At the DD-r2SCAN level, the C-Mg pair (C$_\text{i}$–Mg$_\text{Si}$) in 4H-CSi (space group P6$_3$mc, hexagonal) (cubic-like Si lattice site (k), N↑ − N↓ = 1 at charge +1 and 0 at charge 0 (moments in μB), local-minimum but not lowest-energy structure at charge 0) (remark: it has rearranged away from the named sites; from an extrapolated curve; such barriers missed their lab check, and real ones can be far lower) shows a ΔE$_b$ for hole capture, q = 0 (classical, from potential energy curves along the configuration coordinate) of 0.09 eV. According to HISS, the H-Y pair (H$_\text{i}$–Y$_\text{Hf}$) in monoclinic HfO$_2$ (total magnetic moment 1 μB for q = +1 and 0 μB for q = 0) (remark: the host also self-traps holes; from an extrapolated curve; such barriers missed their lab check, and real ones can be far lower) has a ΔE$_b$ for hole capture, q = 0 (classical, from potential energy curves along the configuration coordinate) of 0.06 eV and a hole capture barrier from Marcus theory (initial charge state 0) of 0.07 eV. According to r2SCAN meta-GGA, Nb incorporated on the Ga sublattice (Nb$_\text{Ga}$) in beta-Ga$_2$O$_3$ (Ga site with 6 O ligands, mean bond length 2.00 Å, net spin moment 0 μB when the charge is +2 and 1 μB when it is +1) (remark: the host also self-traps holes; such barriers missed their lab check, and real ones can be far lower) has a ΔE$_b$ for hole capture, q = +1 (classical, from potential energy curves along the configuration coordinate) of 0.52 eV.